{"compound": "HfSiO₄ (hafnium silicate)", "space_group": "P-6m2, hexagonal", "system": "-4.5% biaxial strain in the (0001) plane", "observed": "unstrained HfSiO4 (phase not stated): electronic permittivity = 3.8", "method": "DFT-PBEsol", "frequency of the lowest Γ-point optical mode (negative values denote imaginary frequencies) [1/cm]": -133.3, "direction-averaged optical dielectric constant": 2.260, "directionally averaged long-wavelength refractive index": 1.503, "birefringence (ne − no)": 0.030}
{"compound": "Sn3PtS7Se", "space_group": "R3m", "system": "-0.5% uniaxial strain along [0001]", "method": "DFT-PBEsol", "frequency of the lowest Γ-point optical mode (negative values denote imaginary frequencies) [1/cm]": 62.09}
{"compound": "2H-tungsten ditelluride", "method": "rVV10", "frequency of the lowest Γ-point optical mode (negative values denote imaginary frequencies) [1/cm]": 21.28}
{"compound": "SrMgSe₂", "space_group": "R-3m, rhombohedral", "system": "+1.5% biaxial strain in the (0001) plane", "method": "PET-OMat-S+D3(BJ) (machine-learned potential)", "frequency of the lowest Γ-point optical mode (negative values denote imaginary frequencies) [1/cm]": 120.0}
{"compound": "HgZn₂O₃", "space_group": "Cm, monoclinic", "method": "SevenNet-l3i5 (machine-learned potential)", "frequency of the lowest Γ-point optical mode (negative values denote imaginary frequencies) [1/cm]": 15.25}
{"compound": "AgAlSeS", "space_group": "I2₁2₁2₁, orthorhombic", "method": "MACE-MPA-0 (machine-learned potential)", "frequency of the lowest Γ-point optical mode (negative values denote imaginary frequencies) [1/cm]": 26.43}
{"compound": "LiMoSe2", "space_group": "R-3m", "method": "PET-OMAD-S (machine-learned potential)", "frequency of the lowest Γ-point optical mode (negative values denote imaginary frequencies) [1/cm]": 157.1}
{"compound": "YAl₂N₃", "space_group": "Immm, orthorhombic", "method": "PET-OMAD-S (machine-learned potential)", "frequency of the lowest Γ-point optical mode (negative values denote imaginary frequencies) [1/cm]": -217.7}
{"compound": "vacancy-ordered double perovskite cesium hexachlorostannate", "space_group": "Fm-3m, cubic", "system": "-3% biaxial strain in the (110) plane", "method": "DFT-PBE", "frequency of the lowest Γ-point optical mode (negative values denote imaginary frequencies) [1/cm]": 25.55}
{"compound": "MgZn₅O₆", "space_group": "Cm, monoclinic", "method": "MACE-MPA-0 (machine-learned potential)", "frequency of the lowest Γ-point optical mode (negative values denote imaginary frequencies) [1/cm]": 93.23}
{"compound": "fluorite-type lanthanum dihydride", "space_group": "Fm-3m, cubic", "method": "PET-OMAD-S (machine-learned potential)", "frequency of the lowest Γ-point optical mode (negative values denote imaginary frequencies) [1/cm]": 607.8}
{"compound": "1T-SnSe2", "space_group": "P-3m1", "system": "+2% biaxial strain in the (0001) plane", "method": "MACE-MPA-0+D3(BJ) (machine-learned potential)", "frequency of the lowest Γ-point optical mode (negative values denote imaginary frequencies) [1/cm]": 115.7}
{"compound": "Fe₆CoPt", "space_group": "P4/mmm, tetragonal", "method": "PET-OMat-S (machine-learned potential)", "frequency of the lowest Γ-point optical mode (negative values denote imaginary frequencies) [1/cm]": 118.5}
{"compound": "CdZnGe₂O₆", "space_group": "R3, rhombohedral", "method": "SevenNet-l3i5 (machine-learned potential)", "frequency of the lowest Γ-point optical mode (negative values denote imaginary frequencies) [1/cm]": 82.88}
{"compound": "Cu₂ScGaO₄", "space_group": "P-3m1, trigonal", "method": "DFT (r2SCAN)", "frequency of the lowest Γ-point optical mode (negative values denote imaginary frequencies) [1/cm]": 52.60}
{"compound": "BaS₂ (barium disulfide)", "space_group": "I4/mmm, tetragonal", "method": "DFT-PBE", "frequency of the lowest Γ-point optical mode (negative values denote imaginary frequencies) [1/cm]": 81.97}
{"compound": "CsCl-type CoSi", "space_group": "Pm-3m", "system": "+3.6% biaxial strain in the (111) plane", "method": "DFT-PBE", "frequency of the lowest Γ-point optical mode (negative values denote imaginary frequencies) [1/cm]": 180.4}
{"compound": "MgSiO₃ (magnesium metasilicate)", "space_group": "C2/m, monoclinic", "system": "+3% biaxial strain in the (100) plane, other dimensions held", "method": "DFT (LDA)", "frequency of the lowest Γ-point optical mode (negative values denote imaginary frequencies) [1/cm]": 157.1}
{"compound": "Zr4GeAlC2", "space_group": "P-6m2", "method": "SevenNet-0 (machine-learned potential)", "frequency of the lowest Γ-point optical mode (negative values denote imaginary frequencies) [1/cm]": 52.17}
{"compound": "Al₄P₃As", "space_group": "Amm2, orthorhombic", "method": "SevenNet-l3i5 (machine-learned potential)", "frequency of the lowest Γ-point optical mode (negative values denote imaginary frequencies) [1/cm]": 86.45}
{"compound": "NaBeSb", "space_group": "P6₃/mmc, hexagonal", "system": "-2.4% biaxial strain in the (0001) plane", "method": "SevenNet-0+D3(BJ) (machine-learned potential)", "frequency of the lowest Γ-point optical mode (negative values denote imaginary frequencies) [1/cm]": 38.48}
{"compound": "ZnCu₂", "space_group": "I4/mmm, tetragonal", "system": "+2% biaxial strain in the (001) plane, other dimensions held", "method": "DFT-PBE", "frequency of the lowest Γ-point optical mode (negative values denote imaginary frequencies) [1/cm]": 159.6}
{"compound": "In₆P₅As", "space_group": "C222, orthorhombic", "system": "-2.4% biaxial strain in the (001) plane", "method": "DFT (r2SCAN)", "frequency of the lowest Γ-point optical mode (negative values denote imaginary frequencies) [1/cm]": 58.31}
{"compound": "Sr₂SnNbO₆", "space_group": "P4/mmm, tetragonal", "method": "SevenNet-l3i5 (machine-learned potential)", "frequency of the lowest Γ-point optical mode (negative values denote imaginary frequencies) [1/cm]": -150.0}
{"compound": "SnSi3", "space_group": "Fmm2", "system": "+3% uniaxial strain along [001]", "method": "GFN1-xTB (tight binding)", "frequency of the lowest Γ-point optical mode (negative values denote imaginary frequencies) [1/cm]": 79.38}
{"compound": "InGa₄AlN₆", "space_group": "Cm, monoclinic", "method": "DFT-PBE", "frequency of the lowest Γ-point optical mode (negative values denote imaginary frequencies) [1/cm]": 128.9, "direction-averaged optical dielectric constant": 6.088, "directionally averaged long-wavelength refractive index": 2.467}
{"compound": "ScAuZn", "space_group": "P6₃/mmc, hexagonal", "method": "PET-MAD-S 1.6 (machine-learned potential)", "frequency of the lowest Γ-point optical mode (negative values denote imaginary frequencies) [1/cm]": 60.67}
{"compound": "Sc2TiGeO7", "space_group": "Cmc21", "method": "rigid-ion Morse (force field)", "remark": "doubtful: it relaxed to a cell whose proportions differ from the given one's by over 8%", "frequency of the lowest Γ-point optical mode (negative values denote imaginary frequencies) [1/cm]": -28.49}
{"compound": "Sn₃Ge₇", "space_group": "R3m, rhombohedral", "method": "GFN1-xTB (tight binding)", "frequency of the lowest Γ-point optical mode (negative values denote imaginary frequencies) [1/cm]": 17.97}
{"compound": "alpha-copper indium diselenide", "system": "-2% uniaxial strain along [001]", "method": "DFT-PBE", "frequency of the lowest Γ-point optical mode (negative values denote imaginary frequencies) [1/cm]": 55.77}
{"compound": "cubic tungsten trioxide", "method": "vdW-DF-cx", "frequency of the lowest Γ-point optical mode (negative values denote imaginary frequencies) [1/cm]": -255.7}
{"compound": "L10 FePt", "space_group": "P4/mmm", "method": "DFT-PBEsol", "frequency of the lowest Γ-point optical mode (negative values denote imaginary frequencies) [1/cm]": 166.8}